DFT results

the reactant complex of the gas-phase reaction CH3CH2SH + Si(O)(OSiH3)3 → CH3CHSH + Si(OH)(OSiH3)3 (doublet; second reactant: a molecular model of a non-bridging oxygen, which is an Si-O radical; surface modeled: silica) was studied in PBE0-D3(BJ)//ωB97X-D3(BJ) (remark: not checked against measurements), where its relative enthalpy ΔH at 298 K (isolated reactants taken as zero) equals -76.6 kJ/mol.
Within ωB97M-V//ωB97X-D3(BJ), the reactant complex of the gas-phase ligand exchange Ni(tmeda)Cl2 + SiH2Cl2 → NiH(tmeda)Cl + SiHCl3 (triplet; tmeda: tetramethylethylenediamine) (remark: not checked against measurements) is found to have a relative enthalpy ΔH at 298 K (isolated reactants taken as zero) of -25.7 kJ/mol.
the reactant-complex minimum on the gas-phase potential energy surface for the silylation CuCl + Si2Cl6 → Cu(SiCl3) + SiCl4 (singlet) was studied in PW6B95-D3(BJ)//ωB97X-D3(BJ) (remark: not checked against measurements), where its relative enthalpy ΔH at 298 K (isolated reactants taken as zero) equals -82.2 kJ/mol.
the reactant complex (RC) of the protolysis SiH3N(CH3)2(g) + HCl(g) → SiH2ClN(CH3)2(g) + H2(g) (singlet) was studied in r2SCAN-D4//ωB97X-D3(BJ) (remark: not checked against measurements), where its relative enthalpy ΔH at 298 K (isolated reactants taken as zero) equals -41.1 kJ/mol.
the reactant complex of the gas-phase reaction Al(CH3CH(CH3)O)(CH3)2 + SiH3OH → Al(OSiH3)(CH3)2 + CH3CH(CH3)OH (singlet; second reactant: a molecular model of a lone silanol, in its smallest model; surface modeled: silica) was studied in ωB97M-V//ωB97X-D3(BJ) (remark: not checked against measurements), where its relative enthalpy ΔH at 298 K (isolated reactants taken as zero) equals -72.7 kJ/mol.
the reactant complex of the gas-phase reaction Al(CH3CH(CH3)O)(CH3)2 + Si(OH)3(Si(OH)3) → Al(Si(OH)3)(CH3)2 + Si(OH)3(OCH(CH3)2) (singlet; second reactant: a molecular model of an oxygen vacancy, which is an Si-Si bond; surface modeled: silica) was studied in PW6B95-D3(BJ)//ωB97X-D3(BJ) (remark: not checked against measurements), where its relative enthalpy ΔH at 298 K (isolated reactants taken as zero) equals -117.1 kJ/mol.
Within PBE0-D3(BJ)//ωB97X-D3(BJ), the product complex (PC) for the ligand exchange Zn(CH3)2(g) + AlCl3(g) → Zn(CH3)Cl(g) + Al(CH3)Cl2(g) (singlet) (remark: not checked against measurements) is found to have a relative enthalpy ΔH at 298 K (isolated reactants taken as zero) of -131.4 kJ/mol.
Within r2SCAN-D4//ωB97X-D3(BJ), the precursor complex in the gas-phase ligand metathesis of MoOCl3 with BH3 giving MoH(O)Cl2 and BH2Cl (doublet) (remark: not checked against measurements) is found to have a relative enthalpy ΔH at 298 K (isolated reactants taken as zero) of -89.3 kJ/mol.
the reactant complex of the gas-phase reaction Ru(C2H5)Cp(CO)2 + Si(OH)(CH3)(OSiH3)2 → Ru(OSi(CH3)(OSiH3)2)Cp(CO)2 + C2H6 (singlet; second reactant: a molecular model of a silanol beside a methyl; surface modeled: a low-k organosilicate) was studied in ωB97M-V//ωB97X-D3(BJ) (remark: not checked against measurements), where its relative enthalpy ΔH at 298 K (isolated reactants taken as zero) equals -28.7 kJ/mol.
the reactant complex of the gas-phase protolysis Ga(C2H5)3 + CH3OH → Ga(C2H5)2(CH3O) + C2H6 (singlet) was studied in PW6B95-D3(BJ)//ωB97X-D3(BJ) (remark: not checked against measurements), where its relative enthalpy ΔH at 298 K (isolated reactants taken as zero) equals -47.6 kJ/mol.
the reactant complex of the gas-phase abstraction AlH(CH3)2 + O → Al(CH3)2 + OH (triplet) was studied in r2SCAN-D4//ωB97X-D3(BJ) (remark: not checked against measurements), where its relative enthalpy ΔH at 298 K (isolated reactants taken as zero) equals -196.0 kJ/mol.
the reactant complex (RC) for the ligand-exchange reaction ScBr3 + SiH3N(CH3)2 → Sc(N(CH3)2)Br2 + SiH3Br in the gas phase (singlet) was studied in r2SCAN-D4//ωB97X-D3(BJ) (remark: not checked against measurements), where its relative enthalpy ΔH at 298 K (isolated reactants taken as zero) equals -149.0 kJ/mol.
Within PW6B95-D3(BJ)//ωB97X-D3(BJ), the reactant complex of the gas-phase ligand exchange MoO2F2 + Al(CH3)3 → MoO2(CH3)F + Al(CH3)2F (singlet) (remark: not checked against measurements) is found to have a relative enthalpy ΔH at 298 K (isolated reactants taken as zero) of -56.1 kJ/mol.
the reactant complex of the gas-phase abstraction Cu(iPr-amd) + CH3 → Cu(CH3CH(CH2)NC(CH3)NCH(CH3)CH3) + CH4 (doublet; iPr-amd: N,N'-diisopropylacetamidinate) was studied in r2SCAN-D4//ωB97X-D3(BJ) (remark: not checked against measurements), where its relative enthalpy ΔH at 298 K (isolated reactants taken as zero) equals -188.4 kJ/mol.
Within PW6B95-D3(BJ)//ωB97X-D3(BJ), the product complex (PC) for the ligand exchange ZrF4(g) + SiH2Cl2(g) → ZrClF3(g) + SiH2ClF(g) (singlet) (remark: not checked against measurements) is found to have a relative enthalpy ΔH at 298 K (isolated reactants taken as zero) of -55.0 kJ/mol.
the precursor complex in the gas-phase ligand metathesis of RhCl(CO)2 with AlH(CH3)2 giving RhH(CO)2 and Al(CH3)2Cl (singlet) was studied in r2SCAN-D4//ωB97X-D3(BJ) (remark: not checked against measurements), where its relative enthalpy ΔH at 298 K (isolated reactants taken as zero) equals -166.7 kJ/mol.
an intermediate formed when MoO2F2 undergoes gas-phase ligand exchange with AlH3 to yield MoH(O)2F and AlH2F (singlet, with both the old and the new bonds) was studied in PW6B95-D3(BJ)//ωB97X-D3(BJ) (remark: not checked against measurements), where its relative enthalpy ΔH at 298 K (isolated reactants taken as zero) equals -129.9 kJ/mol.
the reactant complex of the gas-phase insertion WOF4 + SiCl2 → WO(SiCl2F)F3 (singlet) was studied in ωB97M-V//ωB97X-D3(BJ) (remark: not checked against measurements), where its relative enthalpy ΔH at 298 K (isolated reactants taken as zero) equals -41.0 kJ/mol.
Within PBE0-D3(BJ)//ωB97X-D3(BJ), the product complex of the gas-phase silylation Ni(acac)2 + SiH4 → Ni(SiH3)(acac) + Hacac (triplet; Hacac: acetylacetone (enol), acac: acetylacetonate) (remark: not checked against measurements; a ground state's spin is unsure) is found to have a relative enthalpy ΔH at 298 K (isolated reactants taken as zero) of 71.8 kJ/mol.
the product complex (PC) for the ligand exchange MoF6(g) + AlH(CH3)2(g) → MoHF5(g) + Al(CH3)2F(g) (singlet) was studied in PW6B95-D3(BJ)//ωB97X-D3(BJ) (remark: not checked against measurements), where its relative enthalpy ΔH at 298 K (isolated reactants taken as zero) equals -220.8 kJ/mol.
Within PW6B95-D3(BJ)//ωB97X-D3(BJ), the reactant complex of the gas-phase ligand exchange AlH(CH3)2 + AlH(CH3)2 → AlH2(CH3) + Al(CH3)3 (singlet) (remark: not checked against measurements) is found to have a relative enthalpy ΔH at 298 K (isolated reactants taken as zero) of -149.9 kJ/mol.
an intermediate formed when RhCl(PF3)2 undergoes gas-phase ligand exchange with AlH3 to yield RhH(PF3)2 and AlH2Cl (singlet, with both the old and the new bonds) was studied in PW6B95-D3(BJ)//ωB97X-D3(BJ) (remark: not checked against measurements), where its relative enthalpy ΔH at 298 K (isolated reactants taken as zero) equals -239.8 kJ/mol.
the reactant complex of the gas-phase ligand exchange Pt(MeCp)(CH3)3 + AlH(CH3)2 → PtH(MeCp)(CH3)2 + Al(CH3)3 (singlet) was studied in r2SCAN-D4//ωB97X-D3(BJ) (remark: not checked against measurements), where its relative enthalpy ΔH at 298 K (isolated reactants taken as zero) equals -83.5 kJ/mol.
Within r2SCAN-D4//ωB97X-D3(BJ), the reactant complex of the gas-phase oxidative addition Ru(dmbd)(CO)2 + CH3CH2I → Ru(C2H5)(dmbd)I(CO)2 (singlet; dmbd: 2,3-dimethylbutadiene) (remark: not checked against measurements) is found to have a relative enthalpy ΔH at 298 K (isolated reactants taken as zero) of -84.8 kJ/mol.
an intermediate formed when TaF5 undergoes gas-phase ligand exchange with AlI3 to yield TaF4I and AlFI2 (singlet, with both the old and the new bonds) was studied in PW6B95-D3(BJ)//ωB97X-D3(BJ) (remark: not checked against measurements), where its relative enthalpy ΔH at 298 K (isolated reactants taken as zero) equals -108.8 kJ/mol.
Within ωB97M-V//ωB97X-D3(BJ), the product complex of the gas-phase ligand exchange NbCl5 + Al(CH3)3 → Nb(CH3)Cl4 + Al(CH3)2Cl (singlet) (remark: not checked against measurements) is found to have a relative enthalpy ΔH at 298 K (isolated reactants taken as zero) of -130.0 kJ/mol.
an intermediate formed when NbF5 undergoes gas-phase ligand exchange with AlCl3 to yield NbClF4 and AlCl2F (singlet, with both the old and the new bonds) was studied in PBE0-D3(BJ)//ωB97X-D3(BJ) (remark: not checked against measurements), where its relative enthalpy ΔH at 298 K (isolated reactants taken as zero) equals -112.4 kJ/mol.
Within ωB97M-V//ωB97X-D3(BJ), the pre-reactive complex in the gas-phase reaction of SiCl(CH3)3 with Si(O)(OSiH3)3 to give SiCl(CH2)(CH3)2 and Si(OH)(OSiH3)3 (doublet; second reactant: a molecular model of a non-bridging oxygen, which is an Si-O radical; surface modeled: silica) (remark: not checked against measurements) is found to have a relative enthalpy ΔH at 298 K (isolated reactants taken as zero) of -29.0 kJ/mol.
the product complex (PC) for the ligand exchange TaI5(g) + Al(C2H5)3(g) → Ta(C2H5)I4(g) + Al(C2H5)2I(g) (singlet) was studied in PW6B95-D3(BJ)//ωB97X-D3(BJ) (remark: not checked against measurements), where its relative enthalpy ΔH at 298 K (isolated reactants taken as zero) equals -125.8 kJ/mol.
Within PW6B95-D3(BJ)//ωB97X-D3(BJ), the product complex of the gas-phase ligand exchange Cu(dmap)2 + AlH3 → CuH(dmap) + AlH2(dmap) (doublet; dmap: 1-dimethylamino-2-propoxide) (remark: not checked against measurements) is found to have a relative enthalpy ΔH at 298 K (isolated reactants taken as zero) of -280.8 kJ/mol.
an intermediate of the gas-phase reaction Si(OCH3)3(CH2CH2CH3) + Si(NH2)4 → Si(NH2)(OCH3)2(CH2CH2CH3) + Si(NH2)3(OCH3) (singlet, with both the old and the new bonds; second reactant: a molecular model of an amino group; surface modeled: silicon nitride) was studied in r2SCAN-D4//ωB97X-D3(BJ) (remark: not checked against measurements), where its relative enthalpy ΔH at 298 K (isolated reactants taken as zero) equals 44.4 kJ/mol.
an intermediate of the gas-phase protolysis PtCl2(CO)2 + CH3CH(CH3)OH → Pt(CH3CH(CH3)O)Cl(CO)2 + HCl (singlet, whose only reacting bonds are the old H-O and the new Pt-O) was studied in ωB97M-V//ωB97X-D3(BJ) (remark: not checked against measurements), where its relative enthalpy ΔH at 298 K (isolated reactants taken as zero) equals 60.3 kJ/mol.